cluster of 3 cobalt atoms on the (101) face of α-cristobalite SiO2 bearing 4.9 NH2 groups per square nanometer, unreacted with the surface / GGA-PBEsol (remark: the same calculation in r2SCAN+rVV10 missed its lab check; may include a change of the surface itself; the surface is metastable, as it has a lower form; the flat form isn't level) / E_upright/heaped − E_flat -0.14 eV
a shorted capacitor of wurtzite Al0.67Sc0.33N (0001) between Mo(110) electrodes, 8 cation planes thick, ordered alloy with zigzag chains of the rarer cation, bcc Mo strained to fit the film, abrupt single-domain model, with 1/3 H added for each outermost cation at its top interface, polarized toward the top interface / r²SCAN+rVV10 (remark: not checked against measurements) / Ez in the film (+z along the out-of-plane polarization) 1.7 MV/cm
a free-standing (111) film of 6 cation layers cut from polar orthorhombic (Pca21) ZrO2, polar axis c, with 1 × (OH⁻ added on the positive face and H⁺ added on the negative face), doped with 1 Ge for Zr per 46 Å² cell, dopants in the outermost cation layer at the polarization's negative face / LDA on r²SCAN+rVV10 geometries (remark: not checked against measurements; includes a lasting rearrangement of the host) / Ge dopant formation energy with rutile GeO2 as source and monoclinic ZrO2 as sink 0.657 eV per Ge
elemental ruthenium (Ru) (Fm-3m, #225), in biaxial tension in (100), equal strains in the plane, free along its normal / r²SCAN (remark: run without spin, though a magnetic state lies lower at the highest stress; past the first instability in r2SCAN) / ΔV/V0 at 13% biaxial strain 11.2 % / ΔV/V0 at 14% biaxial strain 0.6 %
amorphous In-Ga-Zn oxide (In:Ga:Zn = 3:2:1), O atom (bonded to 3 In; to 3 In and 1 Ga without the defect; 2.65 Å from the defect) at an O vacancy (charge +2; the missing O was bonded to 4 In; nearest metals In at 2.3 Å, In at 2.4 Å, In at 2.6 Å, In at 2.7 Å and Ga at 3.3 Å) / r²SCAN (remark: not checked against measurements; a learned potential made the glass; the structure isn't a minimum in HSE06; without the cell's charged background, about 0.2 eV higher per unit of positive charge; with the core hole its sign may differ) / O 1s binding energy shift without final-state effects, relative to the O average in the defect-free film 0.28 eV / O 1s BE shift (initial state only, same atom, defective minus pristine) 0.17 eV
restructured C54 TiSi2(001) with 0.6 S nm⁻² adsorbed on the initially bare surface, 1.57 nm² cell / r²SCAN+rVV10 (remark: a rebuilt layer, which a real surface needn't reach) / average Bader charge, before surface modification, on surface Ti atoms that receive 1 added S 1.26 e / q_Ti from Bader analysis, averaged over surface Ti with 1 bonded added S, after modification 1.31 e / average backbond length to Si before the modification for surface Ti bound to 1 of the added S (intact backbonds only) 2.604 Å / dbb(Ti–Si), mean over intact back bonds, after modification, surface Ti bonded to 1 added S 2.609 Å
single free-standing layer of hexagonal BN, one impact of a neutral 25 eV F atom, incident along the normal, on a line that passes 0.71 Å from B at the top and 0.73 Å from N at the top, slab at 0 K, depths below the host's highest atom, negative above it / r²SCAN molecular dynamics (remark: one trajectory, not a mean) / depth z of the projectile 0.6 fs into the simulation -2.96 Å / depth z of the projectile 4.5 fs into the simulation -2.33 Å / depth z of the projectile 8.4 fs into the simulation -1.70 Å / depth z of the projectile 12.4 fs into the simulation -1.08 Å / depth z of the projectile 15.1 fs into the simulation -0.75 Å / depth z of the projectile 20.8 fs into the simulation -0.43 Å
InGaZnO4 (amorphous, 6.9 surface OH per nm²), C atom (bonded to 2 H, N and C; C-N 1.50 Å, C-C 1.52 Å; one of 2 alike) of intact adsorbed SiH2(NEt2)2, coverage 0.43 per nm² / PBEsol ΔSCF on r²SCAN+rVV10 geometries (remark: its lab check passed, but had no case like this; one small patch, and a learned potential made the glass; the surface is metastable, as it has a lower form; at best metastable, as a reacted form is lower; a bond of the surface opens) / C 1s binding energy (referenced to the vacuum level of the adsorbate-free surface, calibrated to one measured line) 290.30 eV
aluminium nitride (AlN), Ca-on-Al substitution complexed with a Hf-on-Al substitution, charge 0 / r²SCAN (remark: such values missed their lab check) / ΔEB(N 1s) w.r.t. perfect bulk (initial-state approx., 1 atom, 1.3 Å from defect center) -0.23 eV / ΔEB(N 1s) w.r.t. perfect bulk (initial-state approx., 1 atom, 2.1 Å from defect center) 0.44 eV / N 1s core-electron binding energy shift ΔCEBE referenced to defect-free bulk (initial-state model, mean of 2 atoms at a distance of 2.7 Å from the defect centre) -0.98 eV / ΔEB(N 1s) w.r.t. perfect bulk (initial-state approx., 1 atom, 3.1 Å from defect center) 0.29 eV / ΔEB(N 1s) w.r.t. perfect bulk (initial-state approx., 1 atom, 3.2 Å from defect center) 0.29 eV / ΔEB(N 1s) w.r.t. perfect bulk (initial-state approx., 1 atom, 3.7 Å from defect center) -0.78 eV
amorphous In-Zn oxide (In:Zn = 1:2), O atom (bonded to 1 In and 3 Zn; 2.99 Å from the defect) at an O vacancy with one H 2.6 Å away (charge -1; as H on metal; the missing O was bonded to 2 In and 1 Zn; the metals nearest to the vacant site are Zn at 1.7 Å, In at 1.7 Å, In at 1.9 Å, In at 3.2 Å and Zn at 3.7 Å) / r²SCAN (remark: not checked against measurements; a learned potential made the glass; metals trap two of the electrons, and in HSE06 such forms are almost never as stable as charge +1; without the cell's charged background, about 0.2 eV higher per unit of positive charge; with the core hole its sign may differ) / O 1s binding energy shift without final-state effects, relative to the O average in the defect-free film -0.22 eV / O 1s BE shift (initial state only, same atom, defective minus pristine) -0.09 eV
6-atom Mn cluster on the bare MgO(100) surface, lowest form found, unreacted with the surface / r²SCAN+rVV10 (remark: this method missed its lab check) / energy gain per atom on clustering of isolated adatoms (positive if clustering is favourable) 0.91 eV / detachment energy of one atom to an isolated adatom 1.07 eV / average energy per atom needed to remove all atoms of the cluster from the surface to vacuum as free atoms 1.88 eV / E_4 + E_2 − EN (adsorbed clusters, N the total number of atoms) 1.87 eV / E_3 + E_3 − EN (adsorbed clusters, N the total number of atoms) 2.33 eV
Ti(CH3CH(CH2)O)(CH3CH(CH3)O) adsorbed on Si/Ti-terminated Ti5Si3(0001) / optB88-vdW//rev-vdW-DF2 (remark: the same calculation in rev-vdW-DF2 missed its lab check; the program warned about an electronic state) / formation energy ΔEf with respect to solid titanium and gaseous CH4, H2O and H2 -0.84 eV